the cubic CuI(100)/GaSb(100) interface, coincidence cell 2 was studied in r2SCAN+rVV10 with dielectric-dependent hybrid r2SCAN band edges (remark: not checked against measurements), where its valence band offset (CuI relative to GaSb) equals -0.46 eV and its conduction band offset (CuI relative to GaSb) equals 1.90 eV. Within DFT (r2SCAN), substitutional As on Ge or Si sites at the Ge/Si0.25Ge0.75(001) interface (0.79 x 10^14 cm^-2) (remark: the alloy is an ordered stand-in) is found to have a dopant energy at the interface relative to that in bulk Si0.25Ge0.75 of 0.00 eV and an interfacial segregation energy (Ge bulk reference) of -0.01 eV. ZrNi2Si2/In2AsP(001) was studied in DFT (r2SCAN), where its energy per unit interface area equals 0.27 J/m². Sb2Se3(100) on a HgCdTe2(100) [zincblende (110)] substrate was studied in r2SCAN+rVV10, where its work of separation W_sep equals 0.19 J/m², its shortest interatomic distance across the interface equals 3.44 angstrom and its interface dipole barrier equals 0.10 eV. Within DFT (r2SCAN), crystalline NbN on amorphous HfO2 with 7 O/nm² between them (remark: a learned potential made the glass) is found to have a work function of the separated electrode of 6.741 eV. YInO3/LaScO3 on LaScO3(001) was studied in a dielectric-dependent hybrid + SOC (remark: this method failed a lab check: barrier for electrons), where its conduction band offset (LaScO3 relative to YInO3) equals 1.302 eV. YMg(100) on a WN(10-10) substrate was studied in r2SCAN+rVV10, where its work of separation W_sep equals 3.08 J/m², its shortest interatomic distance across the interface equals 2.15 angstrom and its Φ(YMg) − Φ(WN) equals -2.07 eV. Within hybrid DFT (HSE06), substitutional Er on the Ti site at the C49-TiSi2(010)/Si0.5Ge0.5(001) interface (1.62 x 10^14 cm^-2) (remark: an idealized interface; the same calculation in r2SCAN failed its lab check) is found to have an energy change on moving the impurity from the main interface site to a substitutional Ti site in the second atomic plane of C49-TiSi2 of 0.00 eV and a segregation-profile energy at the Ti site in the bulk-like region of C49-TiSi2, zero at the main interface site of 1.10 eV. Within r2SCAN with HSE06 band edges, Ta3B4/AlN(10-10) (remark: this method failed its lab check) is found to have an electron Schottky barrier of 2.46 eV and a hole Schottky barrier of 3.14 eV. Within HSE06 + SOC, the AlAs/Al0.375Ga0.625As0.5P0.5 heterojunction, coherently strained to (001)-oriented GaAs is found to have a conduction band offset (Al0.375Ga0.625As0.5P0.5 relative to AlAs) of 0.086 eV, a valence band offset (AlAs relative to Al0.375Ga0.625As0.5P0.5) of -0.200 eV, a calculated bandgap of AlAs of 1.971 eV and a calculated bandgap of Al0.375Ga0.625As0.5P0.5 of 1.857 eV. Within r2SCAN with HSE06 band edges, LaSe/GaN(0001) (remark: this method failed its lab check) is found to have an electron Schottky barrier of 0.36 eV and a hole Schottky barrier of 2.79 eV. P21 HfZrO4(001) [ferroelectric hafnia (100)] on P-3m1 Ge2Sb2Te5(0001) was studied in r2SCAN+rVV10, where its work of separation W_sep equals 0.33 J/m², its shortest interatomic distance across the interface equals 3.20 angstrom and its interface dipole barrier equals 0.19 eV. Within r2SCAN+rVV10, CsF(100) on a PbSe(100) substrate is found to have a work of separation W_sep of 0.36 J/m², a shortest interatomic distance across the interface of 3.07 angstrom and an interface dipole barrier of -1.57 eV. Within DFT (r2SCAN), YSi/Si(001), with Te segregation is found to have an energy per unit interface area of 0.78 J/m². YSb on SiGe(110) was studied in r2SCAN with HSE06 band edges (remark: this method failed its lab check), where its electron Schottky barrier equals 0.82 eV and its hole Schottky barrier equals 0.22 eV. the TiSi2(111) (Fddd)/AgInTe2(110) interface was studied in r2SCAN+rVV10 with HSE06 band edges (remark: this method failed a lab check: a barrier's change between two metals on one substrate), where its electron Schottky barrier equals -0.01 eV and its hole Schottky barrier equals 0.81 eV. Zr3In/InGaAs2(001) was studied in DFT (r2SCAN), where its energy per unit interface area equals -0.45 J/m². Within r2SCAN with HSE06 band edges, Sc2Pt/Si(111) (remark: this method failed its lab check) is found to have an electron Schottky barrier of 0.25 eV and a hole Schottky barrier of 0.87 eV. Within r2SCAN+rVV10, Ba(110)/Sr-terminated SrHfO3(101) (orthorhombic perovskite type) is found to have an interface distance d_int of 2.63 angstrom. Within hybrid DFT (HSE06), I-42d ZnSnSb2(110) on I-42d AgAlTe2(110) (remark: not checked against measurements) is found to have a valence band offset (ZnSnSb2 relative to AgAlTe2) of 0.89 eV and a conduction band offset (ZnSnSb2 relative to AgAlTe2) of -0.71 eV. Within r2SCAN with HSE06 band edges, NbNi3/O-terminated diamond(001) (remark: this method failed its lab check) is found to have an electron Schottky barrier of 3.00 eV and a hole Schottky barrier of 2.30 eV. TaS2(0001) on a Ta4N5(100) substrate was studied in r2SCAN+rVV10, where its work of separation W_sep equals 1.59 J/m², its shortest interatomic distance across the interface equals 2.44 angstrom and its Φ(TaS2) − Φ(Ta4N5) equals 2.60 eV. Within r2SCAN+rVV10, F-43m ZnS(100) on Pnma Sb2Se3(100) is found to have a work of separation W_sep of 0.32 J/m², a shortest interatomic distance across the interface of 2.49 angstrom and an interface dipole barrier of 0.79 eV. Lu2O3(110) on an Au(110) substrate was studied in r2SCAN+rVV10 (remark: this method missed its lab check), where its film's out-of-plane static permittivity equals 12.4.